compound; system; theory; remark; result
SiO2(101) surface in the α-cristobalite phase with a silanol number of 4.9 OH/nm² (single silanols); etch step (*O)3SiF + MeOH(g) → (*O)2SiF(OCH3) + *OH (MeOH breaking the Si-O back bond), 1.63 nm² cell; HSE06-D3(BJ)//r²SCAN+rVV10; "r2SCAN+rVV10 missed its lab check on barriers; a higher saddle may lie on the way"; "activation barrier (from the adsorbed state) 1.62 eV; transition-state energy (relative to the separated reactants) 0.91 eV; reverse barrier 0.44 eV"
H-terminated Si(110) (one H per top-layer Si atom); reaction Si-H* + SnCl4 → Si-Cl* + SnHCl3, 1.25 nm² cell; optB88-vdW//r²SCAN+rVV10; r2SCAN+rVV10 missed its lab check on barriers; "activation barrier (from the adsorbed state) 1.28 eV; transition-state energy (relative to the separated reactants) 0.80 eV"
bare (2×1) surface of three epitaxial Ge layers on Si(001); reaction PH3(g) → PH2* + H* (dissociative adsorption) at the two atoms of one dimer (bare Ge and bare Ge), 2.36 nm² cell; r²SCAN+rVV10; this method missed its lab check on barriers; "activation barrier (from the adsorbed state) 0.95 eV; transition-state energy (relative to the separated reactants) -0.12 eV; reverse barrier 1.42 eV"